Simulation summary

* B1 Cl12 Sc7 (space group R-3), titanium on the scandium site (next to 6 Cl), substitution level 1/14: DFT-r2SCAN (remark: doubtful: the cells may be in different spin or electronic states, so their differences needn't come from the stated change) ΔE<sub>sub</sub> 1.0 eV
* Ba1 Cd2 K2 Te4 (space group P-1), copper on the cadmium site, substitution level 1/6: r²SCAN+D4 ΔE<sub>sub</sub> 1.6 eV
* Ag1 Ga1 Sc2 (space group P4/mmm), germanium on the gallium site, substitution level 1/8: DFT-r2SCAN ΔE<sub>sub</sub> -0.2 eV
* Ag1 Pt2 Y5 (space group Fmmm), cobalt on the platinum site, substitution level 1/8: DFT-PBEsol ΔE<sub>sub</sub> 2.1 eV
* O3 Sn1 Ti1 (space group P-1), vanadium on the titanium site, substitution level 1/6: rVV10 (remark: doubtful: it relaxed to a cell whose proportions differ from the given one's by over 8%) ΔE<sub>sub</sub> 2.3 eV
* Ag2 Ba3 Mg1 (space group P4/mmm), copper on the silver site, substitution level 1/8: PET-MAD-S 1.6 (machine-learned potential) ΔE<sub>sub</sub> 0.8 eV
* LaIr3Pt2 (space group P6/mmm), K substituting for La, 1 in 6: BEEF-vdW (remark: doubtful: it includes the strain energy of another functional's geometry) ΔE<sub>sub</sub> 4.7 eV
* Cu4 Hf2 Ni3 (space group C2/m), scandium on the hafnium site, substitution level 1/8: DFT-PBEsol ΔE<sub>sub</sub> 0.0 eV
* Ba3 Na1 O6 Ru1 (space group R-3c), cesium on the barium site, substitution level 1/12: DFT-HSE06 (remark: not the ground state; doubtful: it includes the strain energy of another functional's geometry) ΔE<sub>sub</sub> 5.0 eV
* Mg1 Sc2 Si2 (space group P4/mbm), yttrium on the scandium site, substitution level 1/12: DFT-HSE06 ΔE<sub>sub</sub> -0.1 eV
* Al3 Ga1 In1 N5 (space group Cm), carbon on the nitrogen site (next to 2 Al, 1 Ga and 1 In), substitution level 1/15: DFT-HSE06 (remark: doubtful: it includes the strain energy of another functional's geometry) ΔE<sub>sub</sub> 4.1 eV
* S2 Se4 Sn2 Ta1 (space group P3m1), nitrogen on the sulfur site (next to 3 Ta), substitution level 1/8: mBEEF (remark: doubtful: it includes the strain energy of another functional's geometry) ΔE<sub>sub</sub> 0.3 eV
* Mn1 Se4 Y2 (space group I4<sub>1</sub>/amd), indium on the manganese site, substitution level 1/4: DFT (LDA) (remark: doubtful: it includes the strain energy of another functional's geometry) ΔE<sub>sub</sub> -0.2 eV
* ordered Sc<sub>4.5</sub>In<sub>1.5</sub>N (space group P-3m1), lead on the indium site (site 2 of 2), substitution level 1/6: PET-OMat-S (machine-learned potential) ΔE<sub>sub</sub> 0.2 eV
* Al2 Ca1 Zn2 (space group Cmme), germanium on the aluminum site (5-fold site), substitution level 1/12: DFT-r2SCAN ΔE<sub>sub</sub> -0.6 eV
* Pt2Si (space group I4/mmm), Sn substituting for Pt, 1 in 16: DFT-PBEsol (remark: doubtful) ΔE<sub>sub</sub> 3.0 eV
* Al1 Co1 Ir1 Ti1 (space group F-43m), copper on the iridium site, substitution level 1/8: PET-OMat-S (machine-learned potential) ΔE<sub>sub</sub> 1.7 eV
* orthorhombic calcium titanate, zirconium on the titanium site, substitution level 1/8: DFT-HSE06 (remark: doubtful: it includes the strain energy of another functional's geometry) ΔE<sub>sub</sub> -0.4 eV
* Ag1 Ni2 Sn4 (space group R-3m), platinum on the nickel site, substitution level 1/8: DFT-HSE06 ΔE<sub>sub</sub> -0.8 eV
* F3 O3 V2 (space group P1), tungsten on the vanadium site (site 1 of 4), substitution level 1/12: SOGGA (remark: doubtful: it includes the strain energy of another functional's geometry) ΔE<sub>sub</sub> 1.2 eV
* ordered MgS<sub>0.25</sub>Te<sub>0.75</sub> (space group Pmm2), phosphorus on the sulfur site, substitution level 1/4: MACE-MPA-0 (machine-learned potential) ΔE<sub>sub</sub> 1.7 eV
* Cl1 S1 Tl3 (space group C2/m), calcium on the thallium site (next to 3 S), substitution level 1/18: r²SCAN+rVV10 ΔE<sub>sub</sub> -2.1 eV
* 1T-TiS2 (space group P-3m1), Rh substituting for Ti, 1 in 9: optB86b-vdW (remark: doubtful: it includes the strain energy of another functional's geometry) ΔE<sub>sub</sub> 3.1 eV
* ordered ReS0.5Se1.5 (space group P-1), Br_Se (site 2 of 3), 1 in 18: rVV10 ΔE<sub>sub</sub> 0.6 eV
* Sc1 Se2 Y1 (space group R-3m), chlorine on the selenium site, substitution level 1/14: OFR2 (remark: doubtful: it includes the strain energy of another functional's geometry) ΔE<sub>sub</sub> 1.1 eV
* Bi3 Pd3 Sb1 (space group R-3), lead on the bismuth site, substitution level 1/12: DFT-PBEsol ΔE<sub>sub</sub> 0.0 eV
* In3 Mg1 Sc4 (space group Pmma), tantalum on the scandium site (site 2 of 2), substitution level 1/16: DFT-PBEsol ΔE<sub>sub</sub> 1.7 eV
* Al3 Ru2 (space group I4/mmm), indium on the ruthenium site, substitution level 1/10: revTPSS (remark: doubtful: it includes the strain energy of another functional's geometry) ΔE<sub>sub</sub> 2.5 eV
* Al3 Ga1 In4 N8 (space group P3m1), tin on the aluminum site (site 3 of 3), substitution level 1/9: DFT-HSE06 (remark: doubtful: it includes the strain energy of another functional's geometry) ΔE<sub>sub</sub> 3.9 eV
* 2H-molybdenum diselenide, yttrium on the molybdenum site, substitution level 1/8: rVV10 ΔE<sub>sub</sub> 0.3 eV
* Ni3 Ti5 (space group P4/mmm), manganese on the titanium site (14-fold site), substitution level 1/20: r²SCAN+rVV10 ΔE<sub>sub</sub> 0.9 eV
* Nb6WZn (space group I4/mmm), Ga substituting for Zn, 1 in 4: r²SCAN+SOC ΔE<sub>sub</sub> -0.7 eV